According to CCSD(T)//ωB97X-D3(BJ), the gas-phase dissociative ionization e⁻ + AlMe2(dmae) → AlMe2 + dmae⁺ (rearranged) + 2 e⁻ (dmae: 2-dimethylaminoethoxo) (remark: not checked against measurements) has a thermodynamic threshold energy at 0 K of 10.64 eV. At the r²SCAN on r²SCAN+rVV10 geometries level, a surface Ru atom (bonded to H and 9 Ru; 1.2 Å below the adsorbate-free surface's top heavy atom; one of 2 alike) beside intact adsorbed Hf(MeCp)2Me(OMe) on Ru(0001) with one hcp-bound O atom per four top-layer Ru atoms (2×2 periodicity) (surface concentration Γ = 0.57 nm⁻²) (remark: at best metastable, as a reacted form is lower) shows a Ru Bader charge (ground state) of 0.01 e and a Bader charge on core-ionised Ru, counting the hole's positive charge of -0.27 e. According to PBEsol on HSE06 geometries, Ge on Zr's site next to N on O's site in monoclinic ZrO2 (P21/c) (charge 0, spin 1/2, on the O site with 3 Zr at a mean 2.09 Å, about C1 symmetry, nucleus: Zr with 6 O at 2.05 to 2.31 Å and 1 N at 2.25 Å, 2.25 Å from the atom with the most spin) (remark: this charge is never the stable one; the isotropic part lacks core polarization) has a ⁹¹Zr anisotropic hyperfine coupling constant b (A∥ = a + 2b) of 0.60 MHz. According to ωB97M-V//r²SCAN+rVV10, SiMe3Cl adsorbed on chlorinated α-Al2O3(0001), with 5.1 terminal Cl and 5.1 bridging OH per nm² (coverage 0.73 per nm², intact) (remark: not checked against measurements) has a binding energy to the surface (negative if bound) of -0.45 eV. According to DFT (r2SCAN), a complex of N substituting for O and Hf substituting for Ge in α-quartz germanium dioxide (P3_121) (lowest-energy configuration for each charge state) (remark: the pair may not be bound; not checked against measurements) has a lowest principal value of the elastic dipole tensor for q = -1, EF = E_VBM (positive = expansive) of 1.6 eV, an intermediate principal value of the elastic dipole tensor (positive = expansive) for charge state -1, Fermi level at the VBM of 3.9 eV and a maximum principal elastic dipole, charge -1, EF − E_VBM = 0 (positive for expansion) of 7.9 eV. According to RPBE//r²SCAN+rVV10, the reaction C2H5* → H* + C2H4(g) (β-hydride elimination; the group's β H atom goes to a surface Sb atom that is three or more bonds from its site) at two bonded surface atoms (Ga-C2H5 and bare Sb) on otherwise clean GaSb(110) (1.58 nm² cell) (remark: not checked against measurements) has a reaction energy with products at infinite separation of 1.56 eV, an overall reaction energy to separated products, best site found of 0.99 eV, a ΔE(ads. products), pre-desorption reaction energy of 1.92 eV and a desorption energy of the gaseous product of -0.36 eV. At the PBEsol on rescaled r²SCAN geometries level, a free-standing 0.69 nm thick (111) film of AuAl2 (Fm-3m) (6 atomic layers, both faces Al-terminated and cut 0.87 Å above the next Au layer, 300 K, current along [1-21]) (remark: not checked against measurements) shows a ballistic conductance per unit width G/W of 7.43 G₀/nm, a Sharvin conductance per unit area of 0.831 ×10¹⁵ S/m², a ratio of ballistic conductance per cross-sectional area to that of the bulk of 1.11 and a (σ/τ)/(σ/τ)_bulk at equal constant τ of 0.766. At the r²SCAN-D4/SMD//B3LYP-D4 level, Si–Si bond oxidation by H2O2 in the presence of HF in water (SiH2(OH)-SiH3 cluster model of Si) (stepwise oxidation, alternative to the lowest path found, 3 added explicit waters, 1 M preassembled etchant) (remark: this method missed its lab check) shows a Gibbs free energy barrier at 25 °C (largest rise from the reactants or any preceding minimum) of 58.9 kJ mol⁻¹. At the RPBE//r²SCAN+rVV10 level, the etch step (*N)2(*NH)SiF + HF(g) + H2O(g) → (*N)2SiF2···*NH2 + H2O(g) (HF adding across the Si-N back bond (to *NH), with H2O as the proton's relay) on β-Si3N4(0001) with a NH2 coverage of 6.0 nm⁻² and a NH coverage of 6.0 nm⁻² (1.50 nm² supercell) (remark: not checked against measurements) shows an initial-state coadsorption energy E_coads for both molecules (negative values indicate binding) of -0.60 eV, an energy of the separated products relative to the separated reactants of 0.68 eV, a reaction energy from the separated reactants to the adsorbed products, before desorption of 0.49 eV and a product desorption energy of 0.20 eV. At the DFT (r2SCAN) level, oxygen vacancy near the a-ZrO2/a-SiO2 interface (d = 5.7 Å into a-ZrO2 from interface 2, 3 Zr nearest neighbors, EF − EV(a-ZrO2) = 0, O2-molecule chemical potential) (remark: one site in one model; not checked against measurements) shows an E_form(q = +1) of 3.59 eV, an E_form(q = 0) of 6.44 eV, an E_form(q = -1) of 10.25 eV and an E_form(q = -2) of 14.22 eV. According to rev-vdW-DF2//r²SCAN+rVV10, the removal of one surface atom as Ag(g) on F adsorbed on clean Ag(100), coverage 9.0 nm⁻² (1.33 nm² supercell) (remark: not checked against measurements; an upper bound) has a minimum removal energy over the sites sampled, any ligands coming from the surface of 3.24 eV. According to HSE06 on r²SCAN geometries, an O atom (bonded to 2 In and 2 Ga at 1.84 to 2.29 Å) in non-crystalline In-Ga oxide of metal composition In:Ga = 1:2 (defect-free, melt-quenched sample 3) (remark: such values missed their lab check; a learned potential made the glass) has a ¹⁷O C_Q of -3.63 MHz. At the RPBE//r²SCAN+rVV10 level, the reaction SiH3Cl(g) → SiH3* + Cl* (dissociative adsorption; SiH3 goes to the Ge rest atom and Cl to the Ge adatom) at an adatom and the nearest rest atom (bare Ge and bare Ge) on clean Ge(111) 2×2 surface with Ge adatoms (1.66 nm² supercell) (remark: r2SCAN+rVV10 missed its lab check on barriers) shows an Ea from the adsorbed state of 0.44 eV, an energy of the transition state above the separated reactants of 0.63 eV, a barrier for the reverse reaction of 1.01 eV and an overall kinetic barrier (largest cumulative energy climb between any state and a later one) of 0.63 eV. At the hybrid DFT (HSE06) level, Pd substituting for Ga in cubic ordered Ga0.75Al0.25P (P-43m) (ordered alloy) (remark: a charge may not be stable) shows a lowest stable defect charge state of -3 e. According to DFT-PBEsol, the band of the antisymmetric deformation of CH3 bonded to Al (4 modes per cell) at the reacting site before the step O-H* + O-AlMe2* → (O)2AlMe* + CH4 (earlier: AlMe3 monomer binds at O-H and loses Me as CH4) on amorphous InGaZnO4 slab bearing 6.9 OH per square nanometer of surface (1.2 nm² surface cell) (remark: not checked against measurements; one small patch, and a learned potential made the glass; rough, from few k-points) has an infrared band strength per cell, summed over the two in-plane axes of 9.2 km/mol. At the DFT (r2SCAN) level, interstitial O in amorphous In-Zn-O with an In/Zn atomic ratio of 5/1 (at a site where it rests at charge 0 as a peroxide ion, with O bonded to In at 2.31 Å, In at 2.36 Å, In at 2.42 Å, and O bonded to Zn at 2.06 Å, In at 2.20 Å, In at 2.39 Å, Fermi level at the conduction band minimum, against ½O2) (remark: a learned potential made the glass; not checked against measurements, and a related check on crystals missed; a single hole may be bound too weakly; one site in one model; a lower form of another sort isn't counted) shows an E_form, charge state -1 of 0.46 eV. At the r²SCAN+rVV10 on rescaled r²SCAN geometries level, C bound to the Ru vacancy in tetragonal ruthenium dioxide (P4_2/mnm) (remark: not checked against measurements; run without spin, though r2SCAN would give the crystal moments) shows a log10 of the vacancy-to-host-atom ratio at which half of the carbon is trapped at 100 °C of -59.3, a log10 of the vacancy-to-host-atom ratio at which half of the carbon is trapped at 400 °C of -33.0 and a log10 of the vacancy-to-host-atom ratio at which half of the carbon is trapped at 800 °C of -20.8. At the CCSD(T)//ωB97X-D3(BJ) level, the gas-phase dissociative ionization e⁻ + Zr(NH2)(NMe2) → Zr(NH2) + NMe2⁺ (rearranged) + 2 e⁻ (remark: not checked against measurements; a ground state's spin is unsure) shows a thermodynamic threshold energy at 0 K of 9.53 eV. According to DFT-PBEsol, Ga substituting for Al at the Σ9 (221)[1-10] symmetric tilt grain boundary in fcc Al (GB coverage of one Ga atom per 0.48 nm², uniaxial strain along the GB normal at 0 K with no lateral strain, 80-site bicrystal supercell, shortest dimension 5.6 Å, 14 Å between GBs, zero strain at the solute-free bicrystal length, positive in tension) (remark: not fully relaxed; a rearranged structure's, as it has already given way in part) has a stress along the loading direction at 31.5% strain of 6.3 GPa and a stress along the loading direction at 33% strain of 6.2 GPa. According to DFT (r2SCAN), an extra In atom in amorphous SiOₓ with x = 1.75 (charge 0, mean over cells' lowest sites) (remark: the glass is a bond-switching model) has a total magnetisation of 1 μB. At the r²SCAN on HSE06 geometries level, Au substituting for Sn in rutile tin dioxide (P4_2/mnm) (charge -1, spin 1, about D2h symmetry, nucleus: O with 3 Sn at 2.04 to 2.08 Å, 4.7 Å from the atom with the most spin, mean of 2 alike) (remark: the ground state is unsure) shows a quadrupolar coupling constant χ of oxygen-17 of 6.25 MHz and a spin density integrated over the atom's Voronoi cell of 0.015 electrons. According to optB88-vdW on rev-vdW-DF2 geometries, an ordered monolayer of the alkyne C6H10 (R-C≡CH → RCC* + ½ H2, R = butyl) on clean Ir(111) single-crystal surface (3.93 × 10¹⁴ molecules/cm², 1 per cell) (remark: not checked against measurements; a thicker slab probably binds a little more strongly) has a grafting energy per molecule from the vapour onto the ungrafted surface (favourable when negative) of -1.86 eV. According to DFT (r2SCAN), an O atom (bonded to 1 Ga and 2 Zn; 3.91 Å from the defect) at an O vacancy (charge 0; the missing O was bonded to 1 Ga and 3 Zn; nearest metals Ga at 1.4 Å, Zn at 2.0 Å, Zn at 2.4 Å, Zn at 2.5 Å and Ga at 3.4 Å) in non-crystalline Ga-Zn oxide of metal composition Ga:Zn = 1:2 (remark: such values missed their lab check; a learned potential made the glass; includes a lasting rearrangement of the glass) has a ¹⁷O C_Q of 5.29 MHz and an EFG asymmetry parameter η of 0.61. According to transition-state theory on r²SCAN+rVV10, the reaction Si-N + CH3OH → Si-OCH3 + H-N of one molecule with one Si-N bond in amorphous phase of Si2N2O (for one typical Si–N bond of length 1.75 Å, Si bound to 1 O and 3 N, departing N bound to 3 Si, Si–N–Si angles of 87° and 134° to this bond) (remark: not checked against measurements; a learned potential made the glass; other bonds change too; includes the molecule's move from another atom, where it may react more easily; the attacked bond doesn't fully break; no tunnelling or back reaction) has a log10(A/s⁻¹) at 25 °C (ZPE term included in A) of 15.1, a base-10 logarithm of the unimolecular rate constant in s⁻¹ for reaction of the pre-reactive complex at 400 °C of -12.6, a log10(A/s⁻¹) at 400 °C (ZPE term included in A) of 13.8, a base-10 logarithm of the unimolecular rate constant in s⁻¹ for reaction of the pre-reactive complex at 900 °C of -1.7 and a log10(A/s⁻¹) at 900 °C (ZPE term included in A) of 13.4.